Simulation summary

Crystal	Space group	Method	Net moment [μB per atom]
HfO2	C2/c, no. 15	DFT-HSE06	0.00